First-principles data

Crystal, Symmetry, Case, Method, Remark, Result, measured
monoclinic ordered GaTe₀.₃₇₅Se₀.₃₇₅S₀.₂₅, "Pm, No. 6", -, PBE+D3(BJ), -, formation energy per atom -0.5 eV atom⁻¹, -
trigonal ordered W₀.₅Mo₀.₅N, "P-3m1, No. 164", "[1-100], [0001] shear strain component = +1.5%", DFT (PBEsol), -, theoretical VBM–CBM gap 0.0 eV, -
Mo3Co, Cmmm, -, revPBE, -, theoretical VBM–CBM gap 0.0 eV, -
rhombohedral ordered Si₀.₅Sn₀.₅, "R-3m, No. 166", -, optB88-vdW, -, V/N 28 A^3/atom, -
Fe, I4/mmm, -1.6% uniaxial strain along [100], DFT (PBEsol), -, total magnetic moment per atom 0.0 Bohr magnetons per atom, "Fe (bct, I4/mmm): saturation moment per atom = 2.2 μB (40 K, 0.8 nm film on MgO(001), Au capped, polarised neutron reflection)"
C, Fd-3m, -1.5% biaxial strain in the (001) plane, GFN1-xTB (tight binding), -, m_e* 0.36 m_e, "unstrained C (diamond, Fd-3m): electron mass = 0.386 m_e (single crystal, conductivity, time-resolved cyclotron resonance)"
SnCdO2, P4mm, at 3 GPa, PBE+D3(BJ), -, V/N 16 A^3/atom, -
fcc La, Fm-3m, -, DFT (PBEsol), -, density of states within about 0.2 eV of the Fermi energy 1.805 states/eV per atom; ⟨v_F⟩ 4.607 10⁵ m/s; G_VRH 18.60 GPa; E_Hill 45.59 GPa; elastic modulus C11 44.35 GPa; elastic modulus C12 19.34 GPa, "C11 = 34.5 GPa (fcc, single crystal, 298 K, metastable fcc phase), C12 = 20.4 GPa (fcc, single crystal, 298 K, metastable fcc phase); La (P63/mmc): shear modulus = 15 GPa (298 K), Young's modulus = 37.9 GPa"
LiCuO, I4/mmm, -, DFT (PBE), -, theoretical VBM–CBM gap 1.5 eV, -
tetragonal TaBiPb₂O₆, "P4/mmm, No. 123", pressure: 9 GPa, DFT (PBE), -, V/N 15 A^3/atom, -
CdCl2-type NiCl₂, "R-3m, No. 166", "(0001) biaxial strain, ε = -1%", PET-OMat-S+D3(BJ) (machine-learned potential), -, energy difference ΔE with respect to the unstrained lattice 1.391 meV/atom; mean biaxial stress (tension positive) -1.175 GPa, -
rhombohedral Ni₂MnFe₂, "R-3m, No. 166", -, DFT (PBEsol), doubtful, total magnetic moment per atom 0.6 Bohr magnetons per atom, -